compound; system; functional; remark; ground-state partial charge on Ti from Bader analysis [e]
bare r-TiO2(110) (rutile phase); "surface Ti atom (bonded to 5 O, and to O of the adsorbate; 1.2 Å below the adsorbate-free surface's top heavy atom; one of 2 alike) beside reacted acetylacetone (enol) (split into C5H7O2 (on Ti) and H (on O)), surface coverage 0.87 nm⁻²"; r2SCAN on r2SCAN+rVV10 geometries; other products may be lower; 2.34